GGA-PBEsol run on beta-silicon nitride, As_i defect, q = +2, 1 unpaired spin (remark: rough, as an atom is too loosely held to be harmonic) finished: harmonic arsenic–nitrogen stretch constant for the 6 closest nitrogen atoms = -1.0 eV/Å²